Calculated properties

titanium diboride (P6/mmm, hexagonal), slip by 1/3[2-1-10] on (01-11), cut between adjacent atomic planes with a spacing of 1.35 Å / DFT (r2SCAN) (remark: not checked against measurements) / γ_usf with in-plane atomic positions held fixed and relaxation along the plane normal: 4757 mJ/m² / u_max/u_slip on the γ-line, with relaxation only perpendicular to the slip plane: 0.5 / ideal shear strength (atoms relaxed only normal to the slip plane): 52.70 GPa
CH2CH* → C2H2* + H* on Ir(211) / optB88-vdW//rev-vdW-DF2 (remark: the same calculation in rev-vdW-DF2 missed its lab check) / activation energy from the adsorbed reactant: 0.73 eV
structural model 2 of SiO2 on (001)-oriented Si, O atom (bonded to 2 Si at 1.61 to 1.63 Å with an angle of 140°; 1.9 Å from the defect's centre; 0.3 Å into the amorphous SiO2 from the interface) at an O vacancy with added H (charge +1; 1.3 Å into the Si from the interface) in a stack / HSE06 ΔSCF (remark: atoms' shifts narrowly missed their lab check; one small model of the interface) / EB − ⟨EB⟩ for O 1s (average taken inside the amorphous SiO2 without the defect): -0.12 eV
InGaZnO4 in the amorphous state, O atom (bonded to 2 Ga and 1 Zn at 1.82 to 1.98 Å), undefected host, quenched structure no. 2 / LAK on r2SCAN geometries (remark: such values missed their lab check; a learned potential made the glass) / nuclear quadrupole coupling constant C_Q of ¹⁷O: 4.36 MHz